orthorhombic PtAuAl (space group Cmmm), 1 + 1 superlattice by optPBE-vdW => D(E) averaged from about 0.4 eV below to about 0.4 eV above E_F 0.330 states/eV per atom
NbPt2 (space group Immm) by DFT-PBEsol => D(E) averaged from about 0.4 eV below to about 0.4 eV above E_F 0.551 states/eV per atom
LiPdAu (space group P-4m2), 2 + 2 superlattice by DFT-PBEsol => D(E) averaged from about 0.4 eV below to about 0.4 eV above E_F 0.413 states/eV per atom
hexagonal YGe2 (space group P6/mmm) by DFT (r2SCAN) => D(E) averaged from about 0.4 eV below to about 0.4 eV above E_F 0.446 states/eV per atom
orthorhombic AgRuRh2Co2 (space group Pmm2), 1 + 1 superlattice by DFT-PBEsol => D(E) averaged from about 0.4 eV below to about 0.4 eV above E_F 1.350 states/eV per atom, electron spin polarization in an energy window around E_F -19.93 %, max. atomic spin moment m_s 1.783 μ_B
tetragonal MoCoRhGa (space group P4/nmm), 1 + 1 superlattice by mBEEF => D(E) averaged from about 0.4 eV below to about 0.4 eV above E_F 0.505 states/eV per atom, electron spin polarization in an energy window around E_F 19.96 %, max. atomic spin moment m_s 1.023 μ_B
Hf2Zr3Rh (space group R-3m) by DFT-PBEsol => D(E) averaged from about 0.4 eV below to about 0.4 eV above E_F 1.105 states/eV per atom
Mn2Co2Pt2AlGa (space group Pmn21), 2 + 2 superlattice by DFT-PBEsol => D(E) averaged from about 0.4 eV below to about 0.4 eV above E_F 0.348 states/eV per atom, electron spin polarization in an energy window around E_F 31.19 %, max. atomic spin moment m_s 3.378 μ_B